First-principles data

We ran DFT (r2SCAN) on VNi$_{6}$Ge (P4/mmm) and found that its enthalpy of formation is -0.18 eV per atom.
When Ca5Ge3 (I4/mcm) is calculated with DFT (r2SCAN), the shear modulus is 31 GPa and the Young's modulus (Y) is 74 GPa.
We ran DFT (r2SCAN) on the H interstitial (H$_{\mathrm{i}}$) in Ta$_{4}$GaC$_{2}$ (Cmcm) and found that its binding energy E$_{b}$ of one inserted H atom is -0.10 eV, its effective volume of one added hydrogen atom is 2.0 Å³ and its net spin moment change of the simulation cell after inserting one hydrogen atom is 0.00 μB.
We ran DFT (r2SCAN) on LiNdO$_{2}$ (P2$_{1}$/c) and found that its compression modulus is 116 GPa.
When CdBeSe$_{2}$ (Pna2$_{1}$) is calculated with the study of doping limits (r²SCAN, against HSE06's band edges), the n-type dopability limit below the conduction-band minimum (CBM) is 0.216 eV and the p-type doping limit relative to the valence band maximum is -0.39 eV.
When a (110) slab of ordered ZnSn$_{0.5}$Si$_{0.5}$N$_{2}$ (Pc) is calculated with r²SCAN+rVV10 (remark: may be polar), the surface energy per unit area is 2.00 J/m2.
We ran DFT (r2SCAN) on Bi$_{14}$Mo$_{5}$O$_{36}$ (C2) and found that its shear modulus is 33 GPa and its Young's modulus (Y) is 87 GPa.
We ran r²SCAN+rVV10 on Cs$_{2}$GeI$_{4}$ (I4/mmm) and found that its average volume per atom is 46.0 A^3/atom.
When ordered Cd$_{0.5}$Zn$_{0.5}$SnAs$_{2}$ (I$\bar{4}$) is calculated with HSE06+D3, the calculated band-gap energy is 0.66 eV.
We ran DFT (r2SCAN) on a (0001) slab of Na$_{2}$Zn$_{3}$ (R$\bar{3}$m) and found that its surface energy per unit area is 0.29 J/m2.
When ordered Ba$_{0.75}$Sr$_{0.25}$TiO$_{3}$ (I4mm) is calculated with G0W0@r²SCAN, the calculated G₀W₀ quasiparticle band gap is 3.55 eV.
We ran r²SCAN+rVV10 on Na$_{2}$HgSiTe$_{4}$ (I$\bar{4}$) and found that its average volume per atom is 34.5 A^3/atom.
When perovskite potassium zinc fluoride (Pm$\bar{3}$m) is calculated with DFT (r2SCAN), the density is 4.04 g/cm^3, the signed distance to the hull of all other phases (positive above) is -22 meV atom⁻¹ and the atomisation energy per atom is 3.81 eV per atom. When KZnF3 (Pm-3m) is measured, the density is 4.024 g/cm³ (cubic perovskite, 295 K, X-ray density).
We ran r²SCAN+U on Cr4Sn3AsP8O32 (Cm) and found that its density is 4.03 g/cm^3, its signed distance to the hull of all other phases (positive above) is 117 meV atom⁻¹ and its electronic density of states at the Fermi level N(E$_{F}$) is 0.17 per eV per atom.
We ran DFT (r2SCAN) on YNiO3 (Pnma) and found that its elongation of the equilibrium morphology is 1.04, its flatness of the Wulff polyhedron is 1.002, its Wulff-averaged surface energy is 1.49 J/m2, its E$_{form}$ (5 nm NP) is -2.397 eV per atom and its degree of sphericity of the equilibrium crystal habit is 0.93.
We ran r²SCAN+rVV10 on scandium thiophosphate (P$\bar{1}$) and found that its density is 2.57 g/cm^3, its signed distance to the hull of all other phases (positive above) is -49 meV atom⁻¹ and its atomisation energy per atom is 4.44 eV per atom.
When TlYSe$_{2}$ (R$\bar{3}$m) is calculated with hybrid DFT (HSE06), the calculated min. direct gap is 2.58 eV.
We ran DFT (r2SCAN) on a (116) slab of ZrCo$_{2}$B$_{2}$ (I4/mmm) (no spin) and found that its surface energy per unit area is 2.80 J/m2.
When a neutral Ni vacancy in NiGaSn (Cmce) (Ni-rich) is calculated with DFT (r2SCAN), the formation energy is 0.89 eV.
When a (001) slab of Ag$_{2}$HgSiSe$_{4}$ (I$\bar{4}$2m) is calculated with r²SCAN+rVV10, the VBM depth below vacuum is 5.13 eV.
We ran HSEsol on Cd8Al8Sb7AsTe8 (P1) and found that its calculated energy gap including spin-orbit interaction is 1.46 eV, its density is 5.20 g/cm^3 and its signed distance to the hull of all other phases (positive above) is 28 meV atom⁻¹.
We ran RPBE on the (10-14) surface of HfTiN2 (R-3m) and found that its DFT-RPBE adsorption energy E$_{ads}$ of O is -0.85 eV, its DFT-RPBE adsorption energy E$_{ads}$ of C is 3.20 eV and its ΔE_C* − ΔE_O* (RPBE) is 4.05 eV.
When the (101) surface of NiPdGe (Pnma) (no spin) is calculated with DFT (r2SCAN), the surface energy per unit area is 1.44 J/m2.
We ran DFT (r2SCAN) on a (112) slab of tetragonal pentatungsten trisilicide and found that its E$_{vac}$ − E$_{F}$ is 4.40 eV.
We ran r²SCAN+rVV10 on the (102) surface of LiCuIn2Se4 (I-4) and found that its surface energy per unit area is 0.59 J/m2.
When Ag24Sb7CS32 (Cm) is calculated with r²SCANh, the average volume per atom is 23.4 A^3/atom.
We ran a hydrogen-like model (on r²SCAN+rVV10's band mass) on the N interstitial (N$_{\mathrm{i}}$) in hafnium diselenide (P$\bar{3}$m1) (remark: a hydrogen-like estimate) and found that its energy of the defect's acceptor level (E$_{VBM}$ = 0) is 0.01 eV and its energy separation between the deepest defect level and the nearest band edge is 0.01 eV.
When ordered MgGa$_{2}$SiAs$_{3.875}$P$_{0.125}$ (Cm) is calculated with r²SCANh, the average volume per atom is 22.9 A^3/atom.
We ran DFT (PBEsol) on MoCoP2 (P63/mmc) and found that its compression modulus is 233 GPa.
When Ba2AuBi (Fm-3m) is calculated with DFT (r2SCAN), the enthalpy of formation is -1.04 eV per atom.
When Mn$_{7}$Fe$_{3}$ (P2$_{1}$) is calculated with DFT (r2SCAN), the average volume per atom is 13.5 A^3/atom.
We ran DFT (r2SCAN) on Ti$_{3}$Ta (Fm$\bar{3}$m) and found that its magnetic moment per atom is 0.34 μ_B/atom.